According to r2SCAN ΔSCF, an indium vacancy complexed with tin on the indium site in bixbyite diindium trioxide (charge -2, on the In site with 6 O at 2.18 Å and the In site with 6 O at 2.13 to 2.23 Å, atom: O with 1 Sn at 2.01 Å and 2 In at 2.08 to 2.19 Å, 2.0 Å from the defect) (remark: such values missed their lab check) has a core-level O 1s binding-energy shift (relative to the perfect crystal) of -0.96 eV, an initial-state part of the O 1s shift (relative to the perfect crystal) of -1.13 eV and a final-state (screening) part of the O 1s shift (relative to the perfect crystal) of 0.17 eV.
At the LAK on r2SCAN geometries level, an O atom (bonded to 4 In; 2.66 Å from the defect) at an O vacancy holding two H (charge +2; as one H on metal and a hydroxyl; the missing O was bonded to 3 In; nearest metals In at 2.1 Å, In at 2.1 Å, In at 2.3 Å, In at 3.4 Å and In at 3.6 Å) in amorphous In-Zn oxide (In:Zn = 5:1) (remark: such values missed their lab check; a learned potential made the glass; includes a lasting rearrangement of the glass) shows a quadrupole coupling C_Q of ¹⁷O of -1.70 MHz.
At the a collision-limit estimate on CCSD(T)//PBE0-D3(BJ) level, the gas-phase reaction TiI → Ti + I (remark: not checked against measurements; a ground state's spin is unsure) shows a log10 of an upper bound on the high-pressure rate constant in s⁻¹ (200 °C) of -15.3, a log10 of an upper bound on the high-pressure rate constant in s⁻¹ (300 °C) of -10.1 and a log10 of an upper bound on the high-pressure rate constant in s⁻¹ (400 °C) of -6.4.
At the HSE06 (relaxed in HSE06) + transition-state theory with r2SCAN prefactors level, an O vacancy in amorphous InGaZnO4 (cooled at 270 K/ps) (168-atom sample no. 8) (remark: a learned potential made the glass; not checked against measurements; corrected for the glass's own relaxation) shows a log10 of the defect's diffusivity in cm²/s (at 100 °C, Fermi level at the conduction band minimum, with trapping at charge 0) of -19.4, a log10 of the defect's diffusivity in cm²/s (at 200 °C, Fermi level at the conduction band minimum, with trapping at charge 0) of -15.7, a log10 of the defect's diffusivity in cm²/s (at 300 °C, Fermi level at the conduction band minimum, with trapping at charge 0) of -13.3 and a log10 of the defect's diffusivity in cm²/s (at 400 °C, Fermi level at the conduction band minimum, with trapping at charge 0) of -11.6.
According to r2SCAN-D4//ωB97X-D3(BJ), the gas-phase dissociative electron attachment e⁻ + Mo(CO)2(PMe3) → Mo(CO)(PMe3)⁻ + CO (remark: not checked against measurements; a ground state's spin is unsure) has a thermochemical threshold energy at 0 K of 2.21 eV.
At the ωB97M-V/C-PCM//B3LYP-D4 level, the aqueous cleavage of the Si-Si bond of Si(GeH3)2(OH)-SiH3 (a cluster model of SiGe) by F⁻ (3 further explicit waters, etchant at 1 mol/L, associative path) (remark: this method missed its lab check; in ωB97M-V/SMD it lies below a neighboring minimum, so is no barrier from that side) shows a Gibbs energy of the third transition state relative to the separated reactants (H transfer, 25 °C) of 46.0 kJ/mol.
According to r2SCAN ΔSCF on r2SCAN+rVV10 geometries, a surface Ru atom (bonded to H, 6 Al and 4 Ru; level with the adsorbate-free surface's top heavy atom; one of 2 alike) beside reacted SiH3 (split into SiH (on Ru) and 2 × H (on Ru)) on pristine RuAl(110) (coverage 1.00 × 10¹⁴ cm⁻²) (remark: its lab check passed, but had no case like this; its calibration, in a metal, may not carry over; other products may be lower) has a core-level Ru 3d5/2 binding energy (from the Fermi level, calibrated to one measured line) of 278.62 eV.
According to DD-PBE0 on HSE06 geometries, an iron interstitial in α-quartz silicon(IV) oxide (charge +1, spin 3/2, about C2 symmetry, nucleus: Si with 4 O at 1.60 to 1.65 Å, 2.94 Å from the atom with the most spin, mean of 2 alike) has a net spin on the atom (in its Voronoi cell) of -0.003 electrons.
At the rev-vdW-DF2//r2SCAN+rVV10 level, a neutral Zn atom on In's site in clean InP(001) with the (2×4) mixed-dimer reconstruction (surface cell area 2.77 nm²) (remark: r2SCAN+rVV10 missed its lab check; includes a rearrangement of the surface) shows a segregation energy from the sixth atomic layer to the second atomic layer (a fourfold site next to one cation) (negative if favourable) of 0.00 eV.
At the rev-vdW-DF2 level, the platinum adatom defect on an unsupported buckled honeycomb arsenic monolayer (remark: the same atoms are lower as another defect; such values missed their lab check) shows a transition level above valence band (0/-1) of 1.37 eV, a transition level below conduction band (0/-1) of 0.19 eV and a transition level relative to the vacuum level (0/-1) of -4.12 eV.
At the ωB97M-V//r2SCAN+rVV10 level, pyrrole adsorbed on Si(100)-(2×1), with one Cl on each dimer atom (0.85 intact molecules per nm²) (remark: not checked against measurements) shows an adsorption energy (negative if bound) of -0.29 eV.
At the HSE level, a hydrogen interstitial complexed with nitrogen on the oxygen site in hafnon (hafnium(IV) silicate) (charge -1, spin 1/2, about C1 symmetry, nucleus: O with 1 Si at 1.61 Å and 2 Hf at 2.18 Å, 2.18 Å from the atom with the most spin) (remark: this charge is never the stable one) shows an isotropic ¹⁷O hyperfine coupling a of 7.80 MHz, an axial ¹⁷O hyperfine coupling b (A∥ = a + 2b) of -1.37 MHz, a net spin on the atom (in its Voronoi cell) of 0.043 electrons, a net s spin on the atom (in its PAW sphere) of -0.001 electrons and a net p spin on the atom (in its PAW sphere) of -0.002 electrons.
According to transition-state theory on r2SCAN+rVV10, a single Al adatom at a B step (with a triangular microfacet), with Si in every second site of its edge, of Al(111) (remark: this method missed its lab check on barriers; the added element's arrangement is assumed) has a rate per path of hopping on the terrace (25 °C) of 3.3e+10 s⁻¹ and a rate per path of hopping on the terrace (100 °C) of 8.6e+10 s⁻¹.
At the HISS level, a Si dangling bond (backed by three Si, a centre of the Pb family) near the interface of SiO2/Si(110) interface (at a depth of 1.0 Å in the Si from interface 1) (remark: one site in one model; shallow levels aren't counted) shows a stable charge with the Fermi level at the VBM of Si of 1 e and a stable charge with the Fermi level at the CBM of Si of -1 e.
According to HSE, a carbon vacancy complexed with boron on the silicon site in 4H-carborundum (ground-state configuration in each charge state) (remark: not checked against measurements) has a relaxation volume (charge -1, Fermi level at the valence band top) of -6.7 Å³, a relaxation volume (charge -1, Fermi level at the conduction band bottom) of -7.0 Å³, a slope of the formation energy with tensile biaxial strain in the (001) plane (charge -1, Fermi level at the valence band top) of 320 meV/%, a slope of the formation energy with tensile strain under uniaxial stress along [100] (charge -1, Fermi level at the valence band top, minimum over orientations) of 39 meV/% and a slope of the formation energy with tensile strain under uniaxial stress along [100] (charge -1, Fermi level at the valence band top, maximum over orientations) of 251 meV/%.
According to ωB97M-V/C-PCM//B3LYP-D4, the aqueous reaction H2O + [GeF6]²⁻ → HF + [GeF5(OH)]²⁻ (non-ionized species at 1 mol·L⁻¹ in pure water, solvent not modeled explicitly) (remark: checked against only a few measurements; continuum solvation is poor at so high a charge) has a Gibbs energy of reaction at 25 °C of 57.8 kJ/mol.
At the r2SCAN+rVV10//rev-vdW-DF2 level, splitting of chemisorbed CH3C(CH2)N into adsorbed CH3C(CH)N and a hydrogen adatom on Si-terminated Mo3Si(110) (remark: not checked against measurements) shows a reaction energy (each species adsorbed separately) of 0.07 eV.
According to B3LYP-D4/C-PCM, the second transition state in the aqueous cleavage of the Si-O bond of Si(OH)2-O in the ring Si(OH)2O(Si(OH)2O) (a cluster model of strained SiO2) by OH⁻ (3 further explicit waters, etchant at 1 mol/L, associative path; at this point: Si-O breaks) has a Si-O distance (bond to the leaving group) of 2.135 Å and a magnitude of the imaginary frequency of 156 cm-1.
According to PBE0-D3(BJ), gaseous Si(NMe2)3(NSi2H6) (NSi2H6: disilylamido) has a dipole moment of 1.84 D, a HOMO energy of -6.15 eV, a calculated HOMO-LUMO gap of 5.85 eV, a zero-point energy of 806.9 kJ/mol, a standard entropy at 298 K of 605 J/(mol K) and a harmonic wavenumber of the strongest infrared band of 972 cm-1.
According to ωB97M-V//PBE0-D3(BJ) in PySCF, the gas-phase reaction TaCl4(OCH2CF3) → TaCl4 + OCH2CF3 (remark: not checked against measurements; unsure, as CCSD(T) disagrees) has a bond dissociation enthalpy at 298 K of 373.7 kJ/mol.
According to HSE06 on r2SCAN geometries, an O atom (bonded to 1 In and 3 Ga; 2.76 Å from the defect) at an O vacancy holding one H (charge +1; as H on metal; the missing O was bonded to 1 In and 2 Ga; nearest metals Ga at 1.7 Å, In at 2.0 Å, Ga at 2.8 Å, Ga at 2.9 Å and Ga at 3.3 Å) in a-In–Ga–Zn–O with cation ratio In:Ga:Zn = 2:3:1 (remark: such values missed their lab check; a learned potential made the glass) has a quadrupole coupling C_Q of ¹⁷O of 3.54 MHz.
At the rev-vdW-DF2 level, the elementary step CH2CCHCCH* + * → CHCCHCCH* + H* on Mo(321) (remark: this method missed its lab check) shows an activation barrier from the adsorbed reactant of 0.39 eV and an energy of the transition state relative to the gas-phase reactant of -5.57 eV.
At the rev-vdW-DF2 level, the reaction Mo((CH3)3CN)2(N(CH3)2)2(g) + 6 SiH2Cl2(g) → MoSi2(s) + 2 CH3C(CH2)CH3(g) + 4 SiHCl3(g) + 2 CH3NCH2(g) + 6 H2(g) + N2(g) (remark: this method missed its lab check, putting depositions too far uphill) shows an electronic reaction energy of 2.02 eV, a reaction free energy with each gas at 1 bar (200 °C) of -3.76 eV, a reaction free energy with each gas at 1 bar (300 °C) of -4.77 eV and a reaction free energy with each gas at 1 bar (400 °C) of -5.80 eV.
At the LDA level, Zn/Zr co-doped zinc-blende AlN (8.33% Zn and 8.33% Zr, as fractions of cation sites) (0 GPa, Al40Zn4Zr4N48 quasirandom supercell, single configuration) (remark: not checked against measurements) shows a lattice constant a of 4.406 Å.